When Zn2Hg3S5 (No. 119) (uniaxially strained by +1% along [001], zero transverse strain) is calculated with HSE06, the calculated minimum vertical band gap is 1.239 eV, the E_strained − E_unstrained is 0.551 meV/atom and the σ (uniaxial, tension positive) is 0.848 GPa.
When Ni2Ge (No. 62) is calculated with PBEsol, the density of states within about 0.4 eV of the Fermi energy is 0.468 states/eV per atom.
We ran HSE06 on Ba2InBi5 (I4mm) (-1.2% uniaxial strain along [110]) and found that its density of states within about 0.2 eV of the Fermi energy is 0.556 states/eV per atom, its E_strained − E_unstrained is 0.362 meV/atom and its σ (uniaxial, tension positive) is -0.274 GPa.
We ran rMS-RPBEl on ZnMn3C2 (No. 194) (FM spin arrangement) (remark: doubtful: it includes the strain energy of another functional's geometry) and found that its enthalpy of formation is 0.00 eV per atom.
We ran CHGNet 0.3.0 (machine-learned potential) on BiGa2Ir4Nb4Sb (No. 82) and found that its atomic volume is 19.5 Å^3/atom.
We ran PBEsol on La2SiO5 (No. 15) (-1.5% equibiaxial strain in (001)) and found that its hole conductivity effective mass (directional harmonic mean) is 2.181 m_0, its E_strained − E_unstrained is 3.057 meV/atom and its mean in-plane stress (negative in compression) is -1.963 GPa.
We ran WC on BiIn3Pd2 (No. 42) and found that its density of states within about 0.2 eV of the Fermi energy is 0.379 states/eV per atom.
We ran r2SCAN on MgCs2ClI3 (No. 71) and found that its calculated band-gap energy is 3.79 eV.